Simulation summary

r2SCAN predicts that La₃Co₄Zn₂ (No. 12) has a magnetic moment of 0.00 μ_B/atom.

r2SCAN gives K₂Cu₃(SeO₃)₄ (No. 2) a formation energy relative to the convex hull of 0.0 meV/atom, a cohesive energy per atom of 3.79 eV per atom and a mass per unit volume of 4.18 g/cm^3.

r2SCAN predicts that Pt₃P₂ (No. 15) has a plasma frequency ω_p of 3.25 eV, a root mean square (RMS) electron velocity on the Fermi surface of 5.09 ×10⁵ m/s, a λ × ρ_0 of 24.7 ×10⁻¹⁶ Ω m², a smallest principal plasma frequency of 3.00 eV, a ħω_p (max) of 3.42 eV and a ρλ product along the best axis of 22.4 ×10⁻¹⁶ Ω m².

r2SCAN gives PdPt₁₄Sb (No. 65) a C_abs/V of a small sphere in water (400–700 nm) of 14 μm²/μm³ and a C_abs/V of a small sphere in water (700–1350 nm) of 2.2 μm²/μm³.

r2SCAN predicts that Hf2VCr3 (R-3m) has a magnetic moment on the hafnium atom of 0.08 Bohr magnetons and a magnetic moment on the vanadium atom of 0.70 Bohr magnetons.

r2SCAN predicts that Nb₂VSn (No. 40) has a Fermi-level density of states g(E_F) in the presence of SOC of 0.94 per eV per atom.

r2SCAN+U predicts that TlNi₃O₆ (No. 12) has a formation energy relative to the convex hull of 79 meV/atom, a mass per unit volume of 6.73 g/cm^3 and a SOC-corrected formation energy of -0.878 eV per atom.

r2SCAN gives BaYON (Pca21) a stiffness coefficient c44 of 38.4 GPa, a stiffness coefficient c55 of 46.2 GPa and a stiffness coefficient c66 of 12.4 GPa.

r2SCAN gives TiWMn₂ (No. 225) a formation energy per atom of -0.08 eV per atom.

r2SCAN gives V₅Mo₄Mn (No. 123) a plasma frequency ω_p of 5.59 eV, a root mean square (RMS) electron velocity on the Fermi surface of 5.29 ×10⁵ m/s, a λ × ρ_0 of 8.96 ×10⁻¹⁶ Ω m², a smallest principal plasma frequency of 4.15 eV, a ħω_p (max) of 6.18 eV and a ρλ product along the best axis of 7.37 ×10⁻¹⁶ Ω m².

r2SCAN gives Ca₂Ni₃RhGa₄ (No. 115) an electric field gradient V_zz at Ca of -0.30 ×10²¹ V/m², an electric field gradient asymmetry η at the calcium nucleus of 0.95, a Ca quadrupolar coupling constant C_Q (absolute value) of 0.299 MHz, a highest nuclear quadrupole resonance frequency of calcium of 0.058 MHz, an electric field gradient V_zz at Rh of 4.54 ×10²¹ V/m² and an electric field gradient asymmetry η at the rhodium nucleus of 0.00.

r2SCAN predicts that V₂Pd₉Pt (No. 123) has a logarithmic volume derivative of the magnetic moment of 1.92 and a bulk modulus (K) of 190 GPa.